{"formula": "scheelite SrWO4", "sg": "I41/a", "case": "-1.5% uniaxial strain along [110]", "xc": "mBJ", "remark": "doubtful", "mh* (harmonic average over directions) [m₀]": 3.040}
{"formula": "Ga3AlPAs3", "sg": "Pmm2", "case": "-3% uniaxial strain along [100]", "xc": "DFT (PBEsol)", "calculated band gap Eg [eV]": 0.75}
{"formula": "orthorhombic ordered Ga0.25Sc0.75N", "sg": "Imm2", "xc": "DFT (r2SCAN)", "lattice constant a [Å]": 3.581, "lattice constant b [Å]": 9.085, "lattice constant c [Å]": 6.356, "density ρ [g/cm3]": 4.186, "average nearest-neighbor distance [Å]": 2.057}
{"formula": "W3MoO12", "sg": "I4mm", "case": "-2.4% uniaxial strain along [100]", "xc": "hybrid DFT (HSE06)", "average volume per atom [Å³ per atom]": 13.8}